Simulation summary

We ran r2SCAN meta-GGA on the neutral hydrogen interstitial (H_i) in monoclinic Mo2Si3C5 (space group Cm) (30-site supercell, all Δμ = 0 relative to the elemental phases) and found that its formation energy is 0.71 eV. We ran MACE-MPA-0 (machine-learned potential) on a neutral vacancy on the indium sublattice (V_In) in tetragonal SrY3In4 (space group P4/mmm) (32-site supercell, all Δμ = 0 relative to the elemental phases) and found that its formation energy is 1.45 eV. When neutral antisite nickel on the silicon sublattice (Ni_Si) (next to 1 Ni, 3 Si and 3 Ti) in monoclinic TiNiSi4 (space group C2/m) (36-site supercell, all Δμ = 0 relative to the elemental phases) is calculated with HSE06 hybrid DFT (remark: doubtful: it includes the strain energy of another functional's geometry), the formation energy is 0.30 eV. When neutral antisite gold on the lanthanum sublattice (Au_La) (next to 7 Pt) in orthorhombic La4Pt3Au (space group Pmm2) (32-site supercell, all Δμ = 0 relative to the elemental phases) is calculated with MACE-MPA-0 (machine-learned potential), the formation energy is 1.75 eV.